{"compound": "hexagonal Re", "space_group": "P6_3/mmc", "system": "interstitial hydrogen diffusion, top of the minimum-energy path for diffusion along [001], 3 Re in the first coordination shell of H", "method": "DFT-r2SCAN", "nearest H–Re separation [angstrom]": 1.71, "separation of the hydrogen atom from the closest ideal H-neighboring rhenium lattice site [angstrom]": 1.60, "H hop length [angstrom]": 2.24}